DFT results

r²SCAN+rVV10 run on hydroxylated (-111) face of monoclinic-phase ZrO2 bearing 4.5 bridging OH groups per square nanometer, Cl atom (bonded to Cl, and to O and Zr of the surface) of intact adsorbed Cl2, coverage 0.75 per nm² (remark: at best metastable, as a reacted form is lower; a bond of the surface opens) finished: bond length Cl-Cl = 2.34 Å, bond length Cl-O (to the surface) = 1.97 Å, bond length Cl-Zr (to the surface) = 3.06 Å, height above the adsorbate-free surface's top heavy atom = 0.9 Å